{"compound": "Au4Sn2Sb", "space_group": "P2_1/m, #11", "system": "Ga substituting for Au (Ga(Au)) (7-fold site), 1 in 16", "method": "HSE06", "substitution energy [eV]": 0.21}
{"compound": "AuCu2SbS4", "space_group": "I-42m, #121", "system": "Mg substituting for Au (Mg(Au)), 1 in 4", "method": "MS-PBEl", "remark": "doubtful: it includes the strain energy of another functional's geometry", "substitution energy [eV]": -2.96}
{"compound": "r-boron nitride", "space_group": "R3m, #160", "system": "O substituting for N (O(N)), 1 in 32", "method": "HSE06", "remark": "doubtful: it includes the strain energy of another functional's geometry", "substitution energy [eV]": 2.09}
{"compound": "Cr3Si-type Nb3Rh", "system": "Sc substituting for Nb (Sc(Nb)), 1 in 24", "method": "PET-MAD-S 1.6 (machine-learned potential)", "substitution energy [eV]": 0.24}
{"compound": "coesite (silica)", "space_group": "C2/c, #15", "system": "Zn substituting for Si (Zn(Si)) (site 1 of 2), 1 in 8", "method": "HSE06", "remark": "doubtful: it includes the strain energy of another functional's geometry", "substitution energy [eV]": 9.85}
{"compound": "RbP2H3O6", "space_group": "P-1, #2", "system": "Si substituting for P (Si(P)) (site 2 of 2), 1 in 4", "method": "r²SCAN", "substitution energy [eV]": 0.86}
{"compound": "Hf2Al2Si2C5", "space_group": "R3m", "system": "Pb substituting for Al (3-fold site), 1 in 8", "method": "PBEsol", "substitution energy [eV]": 5.99}
{"compound": "Ti6Pt7Al16", "space_group": "Fm-3m", "system": "Au substituting for Pt (site 1 of 2), 1 in 7", "method": "SCAN", "remark": "doubtful: it includes the strain energy of another functional's geometry", "substitution energy [eV]": 1.98}
{"compound": "CaNb6Sn6", "space_group": "P6/mmm, #191", "system": "Pb substituting for Sn (Pb(Sn)) (site 2 of 3), 1 in 18", "method": "MACE-MPA-0 (machine-learned potential)", "substitution energy [eV]": 0.79}
{"compound": "In5AlP3As3", "space_group": "P1, #1", "system": "N substituting for P (N(P)) (site 3 of 3), 1 in 6", "method": "PBEsol", "substitution energy [eV]": 0.66}
{"compound": "Cd3SnSe4", "space_group": "I-42m, #121", "system": "Al substituting for Sn (Al(Sn)), 1 in 4", "method": "r²SCAN", "substitution energy [eV]": -0.70}
{"compound": "Hf2Ti2Al3", "space_group": "Cmmm, #65", "system": "Na substituting for Hf (Na(Hf)), 1 in 8", "method": "r2SCAN+D3(BJ)-ATM", "substitution energy [eV]": 3.12}
{"compound": "Ga2Se5", "space_group": "I4/m, #87", "system": "Si substituting for Ga (Si(Ga)), 1 in 8", "method": "r2SCAN+D3(BJ)", "substitution energy [eV]": 1.61}
{"compound": "YPdGe2", "space_group": "C2/m, #12", "system": "Ni substituting for Pd (Ni(Pd)), 1 in 8", "method": "PBEsol", "remark": "doubtful: the cells may differ in a second way, such as a distortion that only some of them made, so their differences needn't come from the stated change", "substitution energy [eV]": 0.19}
{"compound": "ScPdIn5", "space_group": "P4/mmm, #123", "system": "Zr substituting for Sc (Zr(Sc)), 1 in 4", "method": "PBEsol", "substitution energy [eV]": 0.54}
{"compound": "Fe5Al6", "space_group": "C2/m", "system": "Ni substituting for Fe (8-fold site), 1 in 15", "method": "PBEsol", "substitution energy [eV]": -0.93}
{"compound": "AlB2-type manganese diboride", "system": "Pd substituting for Mn (Pd(Mn)), 1 in 8", "method": "PBEsol", "remark": "not the ground state", "substitution energy [eV]": 2.94}
{"compound": "cadmium tin phosphide chalcopyrite", "system": "Bi substituting for Cd (Bi(Cd)), 1 in 8", "method": "r²SCAN", "substitution energy [eV]": 2.46}
{"compound": "MgVO3", "space_group": "Cmcm, #63", "system": "Sb substituting for Mg (Sb(Mg)), 1 in 6", "method": "WC", "remark": "doubtful: it includes the strain energy of another functional's geometry", "substitution energy [eV]": 5.89}
{"compound": "Sr3Ti2RhO9", "space_group": "P-3m1, #164", "system": "vanadium substituting for Ti, 1 in 6", "method": "PBEsol", "substitution energy [eV]": 1.40}
{"compound": "Sc3InAl3N7", "space_group": "Cm, #8", "system": "Mg substituting for Sc (Mg(Sc)) (site 3 of 3), 1 in 9", "method": "MACE-MPA-0 (machine-learned potential)", "substitution energy [eV]": 1.90}
{"compound": "YHf2N3", "space_group": "C2/m, #12", "system": "C substituting for N (C(N)) (site 1 of 2), 1 in 15", "method": "MACE-MPA-0 (machine-learned potential)", "substitution energy [eV]": 1.61}
{"compound": "YCo2In", "space_group": "Pmma", "system": "Al substituting for In, 1 in 8", "method": "r²SCAN", "substitution energy [eV]": 0.03}
{"compound": "Pt2BiTe3", "space_group": "P-3m1", "system": "In substituting for Bi, 1 in 6", "method": "r²SCAN", "substitution energy [eV]": -0.43}
{"compound": "wurtzstannite copper zinc silicon selenide", "system": "Ga substituting for Zn (Ga(Zn)), 1 in 4", "method": "r2SCAN+D3(BJ)-ATM", "substitution energy [eV]": 1.43}
{"compound": "Na2Ti6O13 (sodium hexatitanate)", "space_group": "C2/m, #12", "system": "Pb substituting for Na (Pb(Na)), 1 in 4", "method": "AM05", "remark": "doubtful: it includes the strain energy of another functional's geometry", "substitution energy [eV]": 2.21}
{"compound": "cubic Laves phase TiCo2", "system": "Cu substituting for Ti (Cu(Ti)), 1 in 8", "method": "HSE06", "remark": "doubtful: it includes the strain energy of another functional's geometry", "substitution energy [eV]": 1.22}
{"compound": "KTaN2", "space_group": "I-42d, #122", "system": "O substituting for N (O(N)), 1 in 16", "method": "PBEsol", "substitution energy [eV]": -1.29}
{"compound": "Rh2NiZn3", "space_group": "P-3m1, #164", "system": "Ga substituting for Zn (Ga(Zn)) (next to 1 Ni, 7 Rh and 6 Zn), 1 in 18", "method": "optPBE-vdW", "remark": "doubtful: it includes the strain energy of another functional's geometry", "substitution energy [eV]": -0.88}
{"compound": "BaTiO3 (BTO)", "space_group": "C222_1, #20", "system": "Br substituting for O (Br(O)) (site 5 of 5), 1 in 18", "method": "HSE06", "remark": "doubtful: it includes the strain energy of another functional's geometry", "substitution energy [eV]": 4.68}
{"compound": "zinc-blende CdS", "space_group": "F-43m", "system": "Se substituting for S, 1 in 16", "method": "TPSS", "substitution energy [eV]": 0.06}
{"compound": "Ti3CuAl2", "space_group": "P2/m, #10", "system": "Ni substituting for Cu (Ni(Cu)), 1 in 4", "method": "PBEsol", "substitution energy [eV]": -0.38}